DFT results

| Formula | Symmetry | Case | Theory | Remark | Result |
|---|---|---|---|---|---|
| anatase phase of TiO₂ | - | (101) film at +1% biaxial strain, space group C2/m | DD-PBE0 on r2SCAN+rVV10 geometries | not checked against measurements | calculated band gap Eg 3.50 eV |
| decomposition of surface-bound CCH₂CH₂C to surface-bound CCH₂CHC and hydrogen adatom on Ir(111) | - | - | RPBE//rev-vdW-DF2 | not checked against measurements | ΔEr (each adsorbed species calculated separately) 0.43 eV |
| polar orthorhombic HfO₂ (space group 29) with cation-site Ni at 9.38% and compensating O vacancies on 4.69% of the O sublattice | - | stress-free, one quasi-random Hf29Ni3O61 cell | r2SCAN+rVV10 | - | mean BEC of Ni 2.14 e; mean BEC of Hf 5.15 e; mean BEC of O -2.55 e |
| second transition state in the aqueous cleavage of the Ge-H bond of Ge(GeH3)F2-H (a cluster model of germanium) by F⁻ | - | 3 further explicit waters, etchant at 1 mol/L, associative path; at this point: Ge-O forms | ωB97M-V/SMD//B3LYP-D4 | - | Ge–H(leaving group) Wiberg bond index 0.83; IAO-derived charge of the germanium center 1.19 e; IAO partial charge of the leaving hydrogen atom -0.19 e; bond order (Wiberg) of the nascent Ge–O bond 0.09 |
| amorphous InGaZnO_x (In/Ga/Zn molar ratio 4/2/3) | - | Zn atom (bonded to 4 O; 3.99 Å from the defect) at interstitial H (charge +1; as a hydroxyl; nearest metals Zn at 2.2 Å, Zn at 2.6 Å, In at 2.6 Å, In at 2.7 Å and In at 2.8 Å) | r2SCAN | not checked against measurements; a learned potential made the glass; without the cell's charged background, about 0.2 eV higher per unit of positive charge; with the core hole its sign may differ | initial-state contribution to the Zn 1s binding energy shift from the average over Zn atoms in the defect-free film -0.10 eV; change in the atom's initial-state Zn 1s binding energy on introducing the defect 0.09 eV |
| amorphous HfO₂ with 6.7 OH per 100 Å² of surface | - | reaction MoCl5 → MoCl4* + Cl* at a full inhibitor layer of ethanol (bound by EtOH + OH* → C2H5O* + H2O; 5.9 per nm²), 1.19 nm² cell, gas at 10 Pa | transition-state theory on rev-vdW-DF2//r2SCAN+rVV10 | not checked against measurements; a product has no bond to the surface, and might desorb; a surface atom is drawn up, over an unknown barrier; from a constrained structure, not a true saddle; one patch of a glass that a learned potential made; the product can fall back, so it assumes a further step that takes 1 s; with estimated vibrations | lg(r_net / s⁻¹) per site, competing pathways excluded, T = 250 °C -12.1; lg(r_net / s⁻¹) per site, competing pathways excluded, T = 400 °C -9.9; lg(r_net / s⁻¹) per site, competing pathways excluded, T = 550 °C -8.9 |
| wurtzite AlN alloyed with Mg and V at 4.17% and 2.08% of the cation sites, respectively | - | stress-free, one quasi-random Al45Mg2VN48 cell | r2SCAN+rVV10 | - | Bader charge of Al (average) 2.50 e; Bader charge of Mg (average) 1.69 e; Bader charge of V (average) 2.02 e; Bader charge of N (average) -2.46 e |
| gas-phase dissociative ionization e⁻ + ZnEt2(thf) → ZnEt2 + THF⁺ + 2 e⁻ | - | thf: tetrahydrofuran | r2SCAN-D4//ωB97X-D3(BJ) | not checked against measurements | minimum energy thermochemically required for the reaction at 0 K 9.25 eV |
| reaction Ru(acac)(CO)* → Ru(acac)* + CO* on Ru(10-11) | - | acac: acetylacetonate | rev-vdW-DF2 | - | Ru–O distance in the transition state, breaking bond 2.93 Å; magnitude of the imaginary vibrational wavenumber at the saddle point, slab kept rigid 47 cm-1; net Bader charge of the adsorbate at the transition state -0.85 e; change in forward activation energy on including zero-point energy -0.03 eV |
| bare tungsten(110) | - | reaction [C6H4N3]H* + HfCl4 → [C6H4N3]HfCl3* + HCl at a full inhibitor layer of benzotriazole (bound by benzotriazole → C6H5N3*; 2.0 per nm²), 1.48 nm² cell | optB88-vdW//r2SCAN+rVV10 | not checked against measurements | reaction energy before product desorption, relative to the separated reactants -0.25 eV; reaction energy to the fully separated products, referenced to the separated reactants 0.24 eV |
| AlN | - | tungsten at an interstitial site, neutral, 1e20 defects/cm³, averaged over directions | HSE06 (partly with r2SCAN force constants) + T-matrix and Boltzmann transport | the same calculation in r2SCAN missed its lab check; from a small supercell, whose images affect the defect strongly | phonon thermal conductivity kph at 300 K for a Casimir length of 20 nm 22.2 W/(m K); phonon thermal conductivity kph at 300 K for a Casimir length of 100 nm 37.3 W/(m K); phonon thermal conductivity kph at 300 K for a Casimir length of 1000 nm 51.9 W/(m K) |
| ZnO:S (wurtzite, 2.08% of anion sites substituted) | - | stress-free, Zn48O47S cell | r2SCAN+rVV10 | not checked against measurements | clamped static relative permittivity perpendicular to the c axis 8.79; static dielectric constant parallel to c at constant strain, ε∥^S 9.61 |
| Se(NCO)⁺ formation from gas-phase SeH(NCO) (e⁻ + SeH(NCO) → Se(NCO)⁺ + H + 2e⁻) | - | - | ωB97M-V//ωB97X-D3(BJ) | not checked against measurements | minimum energy thermochemically required for the reaction at 0 K 11.99 eV |
| NiAl | Pm-3m | B trapped at a vacancy of Al | RPBE on rescaled r2SCAN geometries | not checked against measurements; the lone vacancy reconstructs, with one Ni atom moved from its own site to a site of Al | base-10 logarithm of the number of vacancies per host atom needed to bind half of the boron atoms at 100 °C -33.8; base-10 logarithm of the number of vacancies per host atom needed to bind half of the boron atoms at 400 °C -18.8; base-10 logarithm of the number of vacancies per host atom needed to bind half of the boron atoms at 800 °C -11.9 |
| gas-phase ion-pair formation e⁻ + EtNH2 → CH3CHNH2⁺ + H⁻ + e⁻ | - | parent molecule: ethylamine | r2SCAN-D4//ωB97X-D3(BJ) | not checked against measurements | minimum energy thermochemically required for the reaction at 0 K 8.75 eV |
| wet-etch step in which aqueous OH⁻ breaks the Si-Ge bond of the SiGe cluster model SiH₃-GeH₃ | - | 3 further explicit waters, etchant at 1 mol/L, associative path | PBE0-D3(BJ)/SMD//B3LYP-D4 | this method missed its lab check; ωB97M-V's barriers for Ge and SiGe are far above those from measured etch rates | overall free-energy barrier ΔG‡ (25 °C, largest climb from the reactants or any earlier minimum) 55.5 kJ mol⁻¹; per-bond log10 TST rate (rate in s⁻¹) for 1 M etchant at T = 25 °C 3.1 |
| gaseous W(iPr)F5 | - | name: pentafluoro(isopropyl)tungsten | ωB97M-V//ωB97X-D3(BJ) | - | contribution of tungsten 5d atomic orbitals to the molecular orbital holding the excess electron in the relaxed anion 71 %; contribution of fluorine 2p atomic orbitals to the molecular orbital holding the excess electron in the relaxed anion 21 %; share of the attached electron's orbital in the relaxed anion not accounted for by the isolated atoms' occupied shells 5 %; r_rms (added-electron orbital, anion at its optimized geometry) 1.4 Å |
| otherwise clean Si(001)-2×1, with its top three layers of Ge | - | reaction Cl* + H* → HCl(g) (recombinative desorption) at the two atoms of one dimer (Ge-Cl and Ge-H), 2.36 nm² cell | HSE06-D3(BJ)//r2SCAN+rVV10 | not checked against measurements | energy of reaction to the separated products 1.84 eV; E_rxn, adsorbed final state, no desorption 1.84 eV; E_des of the gaseous product 0.00 eV |
| amorphous InGaZnO_x (In/Ga/Zn molar ratio 2/1/1) | - | O atom (bonded to 3 In at 2.01 to 2.12 Å), defect-free, quenched sample 1 | LAK on r2SCAN geometries | such values missed their lab check; a learned potential made the glass | C_Q (e²qQ/h) of ¹⁷O 4.49 MHz |
| reaction ScBr⁻(g) → Sc(g) + Br⁻(g) | - | - | ωB97M-V//ωB97X-D3(BJ) | not checked against measurements | dissociation energy at 0 K 1.71 eV |
| fourth transition state in the aqueous cleavage of the Si-N bond of Si(NHSiH3)2F-NHSiH3 (a cluster model of silicon nitride) by water (helped by H2SO4) | - | 3 further explicit waters, etchant at 1 mol/L, its parts already together, associative path; at this point: 2 H transfers | ωB97M-V/SMD//B3LYP-D4 | - | Si–N(leaving group) Wiberg bond index 0.45; IAO-derived charge of the silicon center 1.76 e; IAO partial charge of the leaving nitrogen atom -0.92 e |
| 4H-SiC | - | defect pair of a silicon-site vacancy and an oxygen dopant on a carbon site, on the hexagonal site of C and the quasi-cubic site of Si, net spin 1 μB at charge -1 and 0 μB at charge -2 | r2SCAN | the carrier changes its orbital on the way; such barriers missed their lab check, and real ones can be far lower | classical electron capture barrier at charge -1 from the configuration coordinate diagram 0.05 eV; Marcus-theory energy barrier to electron capture, initial charge -1 0.07 eV; Marcus barrier height for hole trapping at the defect with charge -2 2.16 eV |
| the gas-phase dissociative electron attachment e⁻ + HfF4(NHMe2) → HfF3(NHMe2) + F⁻ | - | - | PBE0-D3(BJ)//ωB97X-D3(BJ) | not checked against measurements | minimum energy thermochemically required for the reaction at 0 K 3.63 eV |
| isolated neutral B–Kr atom pair | - | lowest electronic state found | scalar-relativistic r2SCAN | - | E_HOMO at R = 2.6 Å -4.19 eV; E_HOMO at R = 2.8 Å -4.32 eV; E_HOMO at R = 3 Å -4.41 eV |
| organosilicate glass (SiCOH) with one methyl group to three Si (modelled as Si30C10O55H30) | - | one CO2 molecule | transition-state theory on rev-vdW-DF2 on r2SCAN+rVV10 geometries | not checked against measurements; the glass is a bond-switching model; may hold only below about 10^5 Pa; uncertain by an order of magnitude or more; a real film may be far more permeable; in some cells one of the path's saddles is unconfirmed, so the barrier may be too low | decadic logarithm of the gas permeability coefficient in mol/(m s Pa), low-concentration limit, 25 °C, median of 5 model cells -22.1 |
| gas-phase dissociation SiF2(OiPr)⁺ → SiF2⁺ + OiPr | - | - | ωB97M-V//ωB97X-D3(BJ) | not checked against measurements | dissociation energy at 0 K 6.05 eV |
| H at the symmetric Σ7 [1̄11] tilt grain boundary on the (321) plane in bcc Mo | - | one solute atom per 0.93 nm² | r2SCAN | not checked against measurements | ΔEFS, interstitial solute from bulk Mo to the cleaved surface, solute not relocated after cleavage (negative if bound) -1.28 eV |
| the reaction CH2NH* → CH2N* + H* on Ni/Si-terminated NiSi(010) (axes b < a < c) | - | - | harmonic transition-state theory on optB88-vdW//rev-vdW-DF2 | the same calculation in rev-vdW-DF2 missed its lab check on barriers | log10 of the forward rate coefficient in s⁻¹ at 200 °C -3.0; log10 of the forward rate coefficient in s⁻¹ at 300 °C -0.1; log10 of the forward rate coefficient in s⁻¹ at 400 °C 1.9; log10(k_rev/s⁻¹) at 300 °C, per site at unit coverages 2.7; log10 of the reactive sticking probability at 300 °C 0.0 |
| InGaZnO4 | P2/m | Zn on Ga's site next to Zn on Ga's site, Ga and Zn ordered in rows, charge 0, spin 1, about C2h symmetry, nucleus: O with 1 Ga at 1.88 Å and 3 Zn at 1.95 to 2.20 Å, 2.8 Å from the atom with the most spin, mean of 4 alike | r2SCAN on HSE06 geometries | in a test radical the isotropic part was over 25% off the all-electron value | isotropic ¹⁷O HFCC -0.69 MHz; anisotropic ¹⁷O hyperfine coupling constant b (A∥ = a + 2b) -3.12 MHz |
| wurtzite AlN with Ga on 16.7% of the cation sites and Gd on 16.7% of the cation sites | - | stress-free, one quasi-random Al32Ga8Gd8N48 cell, single domain | LDA | not checked against measurements | stiffness coefficient C11 298 GPa; stiffness coefficient C12 139 GPa; stiffness coefficient C13 118 GPa; stiffness coefficient C33 294 GPa; stiffness coefficient C44 83 GPa |
| gas-phase dissociative electron attachment e⁻ + Zr(OiPr)2 → Zr(OiPr) + OiPr⁻ | - | - | PBE0-D3(BJ)//ωB97X-D3(BJ) | not checked against measurements; a ground state's spin is unsure | minimum energy thermochemically required for the reaction at 0 K 3.34 eV |
| aqueous reaction CH3COOH + In(OH)2(AsH2)(H2O) → In(OH)2(OC(O)(CH3))(H2O) + AsH3 | - | undissociated molecules at 1 mol/L in pure water, no explicit solvent | ωB97M-V/SMD//B3LYP-D4 | checked against only a few measurements | ΔG_rxn at 25 °C 17.8 kJ mol⁻¹; electronic reaction energy 19.0 kJ mol⁻¹ |